| Formula | Space group | Method | Average unscreened plasma frequency [eV] |
|---|---|---|---|
| Sc4Mo3 | R-3 | r2SCAN, from the Fermi surface | 1.57 |
| cubic Hg2CsF6 | Fm-3m, no. 225 | r2SCAN, from the Fermi surface | 2.82 |
| orthorhombic GaEr | Cmcm, no. 63 | r2SCAN+rVV10, from the Fermi surface | 3.43 |
| rhombohedral Sn2SbSe | R-3m, no. 166 | r2SCAN, from the Fermi surface | 6.15 |
| orthorhombic Ta4AlTe4 | Pbam, no. 55 | r2SCAN, from the Fermi surface | 1.50 |
| cubic CdBiBa2O6 | Fm-3m, no. 225 | r2SCAN+rVV10, from the Fermi surface | 2.85 |
| rhombohedral La2TeI2 | R-3m, no. 166 | r2SCAN+rVV10, from the Fermi surface | 2.68 |
| cubic HgBa2SbO6 | Fm-3m, no. 225 | r2SCAN+rVV10, from the Fermi surface | 2.87 |
| Y3O2Cl | P63/mmc | r2SCAN, from the Fermi surface | 1.60 |
| rhombohedral LiGeS2 | R-3m, no. 166 | r2SCAN+rVV10, from the Fermi surface | 3.94 |
| tetragonal Al2HgAg2 | I4/mmm, no. 139 | r2SCAN+rVV10, from the Fermi surface | 8.06 |
| monoclinic Zn4Pt | Cm, no. 8 | r2SCAN, from the Fermi surface | 4.29 |